Simulation summary

LAK run on H on O's site in a stack of amorphous HfO2 between TiN(001) electrodes with 5.2 more O per nm², 2.6 Å from the electrode's outer plane at interface 1, at a site bonded to 1 Hf + 1 Ti, 8.6×10¹³ per cm² (remark: one site in one model; the defect moves or rebonds away from this site) finished: Bader electron transfer from the defect to the electrode = 1.17, net atomic charge of H from Bader analysis = 0.60 e
GGA-PBEsol run on La_Zr substitutional defect in the TiN(001)/m-ZrO₂(010)/TiN(001) heterostructure with 5.5 O/nm² in excess, at interface 1, 2.8 Å from the electrode's outer plane, bonded to 7 O, 9.2×10¹³ per cm² (remark: one site in one model) finished: Bader electron transfer from the defect to the electrode = -0.20, net atomic charge of La from Bader analysis = 2.08 e